Calculated properties

BaPt4In in F-43m, neutral In-on-Pt antisite, 24-atom cell by rev-vdW-DF2 => N(E) within ~0.4 eV of E_F 0.374 states/eV per atom